At the DFT (PBEsol) level, a (100) slab of CrB-type zirconium monosilicide (11.2 Å film) shows a work function φ of 4.0 eV.
According to DFT-LDA, a (112̄0) slab of Sc₂BiTe [No. 166] (6.2 Å film) has a work function φ of 3.9 eV.